formula & symmetry & system & method & volume per atom [Å³/atom] \\
\hline
Al$_3$Zn$_2$Sb$_3$Te$_2$ & Cmc2$_1$ & - & r2SCAN+rVV10 & 28.8 \\
OsTl$_2$O$_5$ & P2$_1$/c & - & DFT (r2SCAN) & 17.4 \\
PdIn$_7$V$_7$O$_{32}$S & P1 & - & r2SCANh & 13.4 \\
Tl3HgCdTa3O14 & C2/c & - & DFT (PBEsol) & 13.1 \\
Co$_4$P$_3$S & Pm & - & r2SCAN+rVV10 & 11.6 \\
Au$_3$Co$_2$Ti$_3$ & P4/mmm & - & DFT (r2SCAN) & 15.3 \\
In$_2$CaTeSe$_6$ & C2/m & - & r2SCAN+rVV10 & 27.8 \\
YAsO & P4/nmm & - & DFT (r2SCAN) & 18.4 \\
Ca$_3$GeS$_4$ & Pmn2$_1$ & - & hybrid DFT (HSE06) & 23.1 \\
MoB$_2$O$_6$ & Pmn2$_1$ & - & r2SCAN+U & 12.0 \\
HgBiO$_2$Cl & P2$_1$/m & - & r2SCAN+rVV10 & 19.2 \\
Sc7WN9 & R3 & - & DFT (LDA) & 11.1 \\
Pt$_4$NaSi$_4$ & I422 & spin-unpolarized & DFT (r2SCAN) & 18.0 \\
GaIr$_4$Sc$_5$ & P4/m & - & DFT (r2SCAN) & 16.9 \\
PbNb$_4$Ta & Pmmn & - & DFT (r2SCAN) & 20.8 \\
Ta$_2$CS$_2$ (tantalum carbosulfide) & P3m1 & - & r2SCAN+rVV10 & 15.8 \\
Zr$_2$SeS & P4$_2$/mmc & spin-unpolarized & DFT (r2SCAN) & 19.3 \\
HfSr$_2$O$_4$ & Pbam & - & hybrid DFT (HSE06) & 14.8 \\
ZrCuKSe$_3$ & Cmcm & - & DFT (r2SCAN) & 24.3 \\
Mg3WO6 & Ia-3 & - & hybrid DFT (HSE06) & 10.7 \\
PtNiBa$_2$O$_6$ & P2$_1$/m & - & r2SCAN+U & 14.4 \\
InAlS2 & C2/c & - & DFT (r2SCAN) & 25.4 \\
AcCuSb2 & I4/mmm & - & r2SCAN+rVV10 & 26.5 \\
Ba$_9$As$_2$Se$_6$ & C2/m & - & DFT (r2SCAN) & 38.1 \\